| crystal | space group | system | method | computed band gap E_g [eV] |
|---|---|---|---|---|
| CdMgSeTe | R3m, No. 160 | +2% biaxial strain parallel to (101̄0) | DFT-LDA | 0.57 |